Calculated properties

Zr3Ge3Ta2C2 [Fmmm] | HSE | heat of formation 0.40 eV atom⁻¹
TiZrHfTeSe5 [P1, no. 1] | MACE-MPA-0 (machine-learned potential) (remark: doubtful: it includes the strain energy of another functional's geometry) | heat of formation -1.18 eV atom⁻¹
ordered Mg0.5Hg0.5PbAs1.5P0.5 [P1, no. 1] | r2SCAN+rVV10 (remark: doubtful: it includes the strain energy of another functional's geometry) | heat of formation -0.05 eV atom⁻¹
RbZnSb [P63/mmc] | GGA-PBEsol | heat of formation -0.36 eV atom⁻¹
ScSi2 [Cmcm, no. 63] | optB86b-vdW (remark: doubtful: it includes the strain energy of another functional's geometry) | heat of formation -0.56 eV atom⁻¹
Ga3PAs2 [Cmc21, no. 36] | LDA (remark: doubtful: it includes the strain energy of another functional's geometry) | heat of formation -0.33 eV atom⁻¹
In3Sc2Y [P4/mmm, no. 123] | vdW-DF-cx (remark: doubtful: it includes the strain energy of another functional's geometry) | heat of formation -0.49 eV atom⁻¹
CuZrGe [P4/nmm, no. 129] | SevenNet-l3i5 (machine-learned potential) | heat of formation -0.60 eV atom⁻¹
ordered Ba0.25Ca0.75PAs [Cm, no. 8] | MACE-MPA-0 (machine-learned potential) | heat of formation -0.69 eV atom⁻¹
AgAuZrMg [F-43m, no. 216] | PBEsol+SOC | heat of formation -0.44 eV atom⁻¹
HfSiP2 [Pm] | HSE | heat of formation -0.80 eV atom⁻¹
Zn2Cu4HfMg [P4/mmm, no. 123] | MACE-MPA-0 (machine-learned potential) | heat of formation -0.13 eV atom⁻¹
Sc4GeSe2O [P2/m] | MACE-MPA-0 (machine-learned potential) | heat of formation -1.68 eV atom⁻¹
As2OSe2 [C2/m, no. 12] | rVV10 | heat of formation -0.43 eV atom⁻¹
AlYSi [P4/nmm, no. 129] | GGA-PBEsol | heat of formation -0.58 eV atom⁻¹
Rh3Sn [P63/mmc] | rev-vdW-DF2 (remark: doubtful: it includes the strain energy of another functional's geometry) | heat of formation -0.09 eV atom⁻¹